Calculated properties

- CH₃C(O)CHC(CH₂)O adsorbed on the Al/Sc-terminated Al₃Sc(111) surface: rev-vdW-DF2 (remark: this method missed its lab check) formation energy taking CH₄(g), H₂O(g) and H₂(g) as reference states 3.27 eV
- organosilicate glass (SiCOH) with CH3/Si = 2/3 (Si₂₇C₁₈O₄₅H₅₄ model), reaction Si-O + HCl → Si-Cl + H-O of one molecule with one Si-O bond, for one representative 1.62 Å Si–O bond, attacked Si coordinated by 4 O, leaving O by 2 Si, Si–O–Si angle 145°: r2SCAN on r2SCAN+rVV10 geometries (remark: barely checked against measurements; the glass is a bond-switching model; probably about 0.2 eV too low, to judge by coupled cluster on molecules) relative TS energy ΔETS (w.r.t. the gas-phase reactant and guest-free glass) 1.51 eV, Ea (from the molecule's lowest state next to the bond) 1.66 eV
- cubic Ir (Fm-3m, no. 225), [011] step on the (100) surface, unreconstructed monolayer-high step modeled by a (11 -1 1) vicinal slab with 14.9 Å terraces, site-averaged over Ir having 8 neighbors within a radius of 3.25 Å: PBEsol displacement Δz from the ideal bulk site along the outward normal of the vicinal surface -0.10 Å, average change from bulk in the lengths of bonds to neighboring atoms -1.5 %, occupied d-band center relative to the Fermi level -2.97 eV
- α-Al2O3 (R-3c), Si on Al's site next to interstitial O, in its lowest form at each charge: HSE06 (remark: not checked against measurements) (+1/-1) charge transition level above the VBM at -1.5% hydrostatic volume change 3.898 eV, (+1/-1) charge transition level above the VBM at +1.5% hydrostatic volume change 3.905 eV, Fermi level above EV at which the stable charge state changes between +1 and -1, with -2% biaxial strain in the (001) plane 3.864 eV, Fermi level above EV at which the stable charge state changes between +1 and -1, with +2% biaxial strain in the (001) plane 3.711 eV, CTL (+1/-1) from the valence band edge at -1% strain, [100] uniaxial loading, most favourable orientation 3.914 eV, CTL (+1/-1) from the valence band edge at +1% strain, [100] uniaxial loading, most favourable orientation 3.897 eV
- InGaZnO₄ with an amorphous structure, Ga atom (with a share of the trapped electrons; neighbours O at 1.87, 1.88 and 1.98 Å; nearest metal Ga at 2.53 Å; 1.46 Å from the defect) at an O vacancy (charge 0; the missing O was bonded to 2 Ga and 1 Zn; nearest metals Ga at 1.4 Å, Ga at 1.5 Å, Zn at 2.8 Å, In at 2.9 Å and In at 3.4 Å): HSE06 on r2SCAN geometries (remark: such values missed their lab check; a learned potential made the glass; includes a lasting rearrangement of the glass) NQCC C_Q for Ga-71 16.1 MHz, asymmetry parameter η of the electric field gradient tensor 0.75
- OH on S's site in free-standing monolayer 1T-HfS2: rev-vdW-DF2 (remark: a shallow level, mostly set by the cell's size; depends on the cell's size; such values missed their lab check) charge-state transition level (+/0) referenced to the VBM 1.01 eV, charge-state transition level (+/0) under the CBM 0.21 eV, Fermi-level position of the +1/0 charge-state transition, with the vacuum level as zero -5.51 eV
- interstitial O near the interface of amorphous HfO2 on amorphous InGaZnO4, 1.4 Å into the amorphous InGaZnO4 from interface 1, bonded to 1 O at charge +2, bonded to 1 Ga + 3 Zn at charge -2: r2SCAN (remark: one site in one model; a metastable level in HSE06; the glass itself may hold the carrier; the defect moves or rebonds away from this site; the same calculation in HSE06 missed its lab check) +1/0 trap level above the valence band edge of amorphous InGaZnO₄ 0.05 eV
- phosphorus at the coincidence interface joining Ru(0001) to β-Si₃N₄(0001), one solute atom per 1.58 nm², with Si₃N₄ strained 2.6% and 2.6% to fit a 25:3 surface-cell match at 30° rotation: r2SCAN (remark: not checked against measurements; an idealized interface, with no sites tried inside the Si3N4; includes a transfer of charge that parted faces wouldn't have) solute free-surface segregation energy, Si₃N₄ fracture surface vs bulk Ru substitutional site (negative if favourable) -0.57 eV